Simulation summary

PBEsol gives trigonal Mo₂RuAl₉ (P312) a minimum optical phonon frequency ω_min at the Γ point (imaginary modes negative) of 117.1 cm^-1, an ab-plane electron-phonon resistivity at 300 K of 57.10 μΩ cm, a phonon resistivity ρ_ph parallel to c at T = 300 K of 63.65 μΩ cm, an e-ph coupling constant of 0.651 and an electronic MFP λ_e (T = 300 K) of 4.091 nm.
vdW-DF2 gives cubic PdCuAl₂ (Fm3̄m) a minimum optical phonon frequency ω_min at the Γ point (imaginary modes negative) of 102.8 cm^-1.
PBEsol gives tetragonal LaAgO (P4/nmm) a minimum optical phonon frequency ω_min at the Γ point (imaginary modes negative) of 44.27 cm^-1.
r2SCAN predicts that monoclinic Y₃AgO₆ (P2/m) (at the lattice parameters of La₃AgO₆) has a minimum optical phonon frequency ω_min at the Γ point (imaginary modes negative) of -130.0 cm^-1.